formula & symmetry & method & formation enthalpy [eV atom⁻¹] & experimental value \\
\hline
orthorhombic LiBa2HgPSF2 & P2221 & DFT-r2SCAN & -2.29 & - \\
dimorphite (As4S3) & - & r2SCAN+rVV10 & -0.12 & - \\
rhombohedral Cu2ReCl6 & R-3 & r2SCAN+rVV10 & -0.80 & - \\
monoclinic Zn9O8(OH)F & Pm & HSE06+D3 & -1.57 & - \\
ilmenite-type CaSnO3 & - & DFT-r2SCAN & -2.49 & - \\
BaLuCuS3 & Cmcm & DFT-r2SCAN & -1.96 & - \\
inverse spinel Mg2TiO4 & Imma & DFT-r2SCAN & -3.14 & Mg2TiO4 (Fd-3m): formation enthalpy = -2164 kJ/mol, or -3.2046 eV/atom (298 K) \\
hexagonal Sc4HfN3 & P63/mmc & DFT-r2SCAN & -1.60 & - \\
tetragonal Sc4SnSe3 & I4/mmm & r2SCAN+rVV10 & -1.56 & - \\
Sc2SiS & P63/mmc & DFT-PBEsol & -1.30 & - \\
orthorhombic TiTa2Si6 & C222 & r2SCAN+rVV10 & -0.53 & - \\
HfOSe & P4/nmm & r2SCAN+rVV10 & -2.65 & - \\